First-principles data

the Ba4PBiO(100) surface (No. 107) (5.1 Å film) was studied in hybrid DFT (HSE06) (remark: doubtful: it includes the strain energy of another functional's geometry), where its surface energy γ equals 0.35 J/m².